Computed values

- K2NpPuO6 (space group Fm-3m): r2SCAN distance to the next valence band of its spin 0.08 eV
- K4LaCe3S8 (space group R-3m): r²SCAN+rVV10 distance to the next valence band of its spin 0.00 eV, distance to the valence top of the other spin 2.06 eV
- fluorite-type MnF2: r²SCAN+U distance to the next valence band of its spin 0.08 eV
- TlNiCrCl6 (space group P312): r²SCAN+U+rVV10 distance to the next valence band of its spin 0.27 eV
- Cu3Co3Te2O16 (space group P1): r²SCAN+U distance to the next valence band of its spin 0.18 eV
- Fe5O3F7 (space group C2): r²SCAN+U distance to the next valence band of its spin 0.08 eV, distance to the valence top of the other spin 0.21 eV
- K2LiFeCl6 (space group Fm-3m): r²SCAN+U distance to the next valence band of its spin 0.00 eV
- Li3MnTeO6 (space group C2): r²SCAN+U distance to the next valence band of its spin 0.89 eV
- TlFeI3 (space group Pnma): r²SCAN+U+rVV10 distance to the next valence band of its spin 0.00 eV
- La2Cl5 (space group P21/m): r²SCAN+rVV10 distance to the next valence band of its spin 0.00 eV
- Ta2MoO6 (space group P-31m): r²SCAN+U distance to the next valence band of its spin 2.03 eV
- Na2CaNpTe4 (space group P2/m): r²SCAN+rVV10 distance to the next valence band of its spin 0.00 eV
- Cs4P3 (space group Cmcm): r²SCAN+rVV10 distance to the next valence band of its spin 0.56 eV
- Li2Nb(PO4)2 (space group Pnnm): r2SCAN distance to the next valence band of its spin 0.00 eV
- Rb3BiNp2Te6 (space group C2/m): r²SCAN+rVV10 distance to the next valence band of its spin 0.05 eV
- Li4FeTaO6 (space group C2): r²SCAN+U distance to the next valence band of its spin 0.03 eV